| compound | symmetry | system | method | remark | result | experiment |
|---|---|---|---|---|---|---|
| Li4HfPtO6 | C2 | - | r2SCAN | - | calculated density 7.200 g/cm^3; average nearest-neighbour interatomic distance 2.062 angstrom; unit cell dimension a 5.176 angstrom; lattice parameter b 9.014 angstrom; c 5.189 angstrom; interaxial angle β in the conventional cell 108.6 deg | - |
| NaScTe2 | P63/mmc | - | r2SCAN | - | calculated density 4.553 g/cm^3; average nearest-neighbour interatomic distance 3.024 angstrom; unit cell dimension a 4.220 angstrom; c 15.28 angstrom; mean bond length between the Na site and its 6 nearest neighbours 3.259 angstrom | - |
| CuAl2-type AgIn2 | - | (001) biaxial strain, ε = -1% | r2SCAN | - | calculated density 8.415 g/cm^3; average nearest-neighbour interatomic distance 2.927 angstrom | - |
| Sc2GaAl3 | Pmm2 | - | r2SCAN | - | calculated density 3.707 g/cm^3; average nearest-neighbour interatomic distance 2.693 angstrom; unit cell dimension a 3.194 angstrom; lattice parameter b 4.410 angstrom; c 7.650 angstrom; mean bond length between the Ga site and its 3 nearest neighbours 2.538 angstrom | - |
| NbTeS | P2/m | - | r2SCAN+D3(BJ) | - | calculated density 6.029 g/cm^3; average nearest-neighbour interatomic distance 2.581 angstrom; average distance from Te to its 3 nearest neighbors 2.801 angstrom; average distance from S to its 3 nearest neighbors 2.471 angstrom | - |
| monoclinic AgZnGaSe3 | Cm | - | r2SCAN | - | calculated density 5.493 g/cm^3; average nearest-neighbour interatomic distance 2.446 angstrom; unit cell dimension a 13.56 angstrom; lattice parameter b 4.008 angstrom; c 5.928 angstrom; interaxial angle β in the conventional cell 115.8 deg | - |
| GaAlIn2NAs3 | Pmm2 | - | r2SCAN | - | calculated density 5.336 g/cm^3; average nearest-neighbour interatomic distance 2.307 angstrom; unit cell dimension a 3.929 angstrom; lattice parameter b 8.065 angstrom; c 5.549 angstrom; mean bond length between the N site and its 4 nearest neighbours 2.189 angstrom | - |
| hexagonal Ag5Si | P-62m | - | PBEsol | - | calculated density 9.670 g/cm^3; average nearest-neighbour interatomic distance 2.808 angstrom; unit cell dimension a 4.934 angstrom; c 4.621 angstrom; mean bond length between the Ag site and its 12 nearest neighbours 2.845 angstrom | - |
| rhombohedral Cu2YBiO6 | R3 | - | r2SCAN | doubtful | calculated density 7.721 g/cm^3; average nearest-neighbour interatomic distance 2.031 angstrom; unit cell dimension a 5.444 angstrom; c 13.10 angstrom; mean bond length between the Cu site and its 6 nearest neighbours 1.965 angstrom | - |
| tetragonal ordered Mg0.8Zn0.2S | I4/m | - | r2SCAN | - | calculated density 3.091 g/cm^3; average nearest-neighbour interatomic distance 2.566 angstrom; unit cell dimension a 8.184 angstrom; c 5.181 angstrom; mean bond length between the S site and its 6 nearest neighbours 2.589 angstrom | - |
| cubic Ni4N (tetranickel nitride) | Pm-3m | - | r2SCAN | - | calculated density 8.216 g/cm^3; average nearest-neighbour interatomic distance 1.998 angstrom; unit cell dimension a 3.691 angstrom; average distance from the Ni site to its first coordination shell 2.355 angstrom | a = 3.72 Å (cubic, Fe4N type) |
| Ca6SeS5 | P-62m | - | HSE06 | - | calculated density 2.771 g/cm^3; average nearest-neighbour interatomic distance 2.860 angstrom; unit cell dimension a 6.911 angstrom; c 6.949 angstrom; mean bond length between the Ca site and its 6 nearest neighbours 2.886 angstrom | - |
| monoclinic La2Y3Ta2O12 | C2/m | - | r2SCAN | - | calculated density 6.748 g/cm^3; average nearest-neighbour interatomic distance 2.158 angstrom; unit cell dimension a 12.55 angstrom; lattice parameter b 5.963 angstrom; c 7.537 angstrom; interaxial angle β in the conventional cell 106.6 deg | - |
| monoclinic Cd3STe2 | C2 | - | r2SCAN | - | calculated density 6.105 g/cm^3; average nearest-neighbour interatomic distance 2.735 angstrom; unit cell dimension a 7.431 angstrom; lattice parameter b 4.513 angstrom; c 10.13 angstrom; interaxial angle β in the conventional cell 90.00 deg | - |
| CsAgSeF6 | P312 | - | r2SCAN | - | calculated density 3.743 g/cm^3; average nearest-neighbour interatomic distance 2.124 angstrom; unit cell dimension a 6.054 angstrom; c 6.062 angstrom; mean bond length between the Ag site and its 6 nearest neighbours 2.451 angstrom | - |
| rhombohedral C3Si4Ge7 | R3m | - | r2SCAN | - | calculated density 4.514 g/cm^3; average nearest-neighbour interatomic distance 2.151 angstrom; unit cell dimension a 3.641 angstrom; c 63.12 angstrom; mean bond length between the C site and its 4 nearest neighbours 2.138 angstrom | - |
| hexagonal HfCoP | P-62m | - | r2SCAN | - | calculated density 11.01 g/cm^3; average nearest-neighbour interatomic distance 2.433 angstrom; unit cell dimension a 6.195 angstrom; c 3.656 angstrom; mean bond length between the Hf site and its 15 nearest neighbours 2.870 angstrom | - |
| trigonal ordered MoS0.4Se1.2Te0.4 | P3m1 | - | rVV10 | - | calculated density 6.500 g/cm^3; average nearest-neighbour interatomic distance 2.577 angstrom; unit cell dimension a 3.373 angstrom; c 33.01 angstrom; average distance from the Mo site to its first coordination shell 2.579 angstrom | - |
| cubic CuHf3N4 | Pm-3m | - | PBEsol | - | calculated density 12.32 g/cm^3; average nearest-neighbour interatomic distance 2.226 angstrom; unit cell dimension a 4.452 angstrom; mean bond length between the Cu site and its 6 nearest neighbours 2.226 angstrom | - |
| orthorhombic K2PdSe2 | Cmc2_1 | - | r2SCAN | - | calculated density 4.072 g/cm^3; average nearest-neighbour interatomic distance 2.818 angstrom; unit cell dimension a 3.782 angstrom; lattice parameter b 11.98 angstrom; c 12.33 angstrom; mean bond length between the Se site and its 2 nearest neighbours 2.499 angstrom | - |
| monoclinic ordered SrMgSi0.25Ge0.75 | Pm | - | r2SCAN | - | calculated density 3.742 g/cm^3; average nearest-neighbour interatomic distance 2.950 angstrom; unit cell dimension a 7.834 angstrom; lattice parameter b 4.611 angstrom; c 8.521 angstrom; interaxial angle β in the conventional cell 90.12 deg | - |
| orthorhombic BaCu2HfTe4 | I222 | - | r2SCAN | - | calculated density 5.910 g/cm^3; average nearest-neighbour interatomic distance 2.645 angstrom; unit cell dimension a 6.908 angstrom; lattice parameter b 8.518 angstrom; c 9.104 angstrom; mean bond length between the Te site and its 2 nearest neighbours 2.613 angstrom | - |
| GaAlN2 | P3m1 | - | PBEsol | - | calculated density 4.731 g/cm^3; average nearest-neighbour interatomic distance 1.910 angstrom; unit cell dimension a 3.148 angstrom; c 5.100 angstrom; mean bond length between the Ga site and its 4 nearest neighbours 1.942 angstrom | - |
| BaAgAl6 | P4/mmm | - | r2SCAN | - | calculated density 3.917 g/cm^3; average nearest-neighbour interatomic distance 2.764 angstrom; unit cell dimension a 4.542 angstrom; c 8.367 angstrom; mean bond length between the Ba site and its 16 nearest neighbours 3.534 angstrom | - |